DFT results

When an unsupported 8-cation-layer Hf0.5Zr0.5O2 (100) slab cleaved from the tetragonal P42/nmc phase (Miller indices w.r.t. a = 3.6, b = 3.6, c = 5.2 Å, alternating Hf/Zr planes, 1×(3O→2N) per face, 37 Å² cell) is calculated with one-shot HSE06 on r2SCAN+rVV10 orbitals and geometries (remark: not checked against measurements; it may have no barrier to the lower form; only metastable; the k-mesh can miss a band edge), the EEA from the bulk CB edge on the high-vacuum-level side of the film is 1.14 eV and the EA (bulk band edge, lower-vacuum-level surface) is 0.92 eV.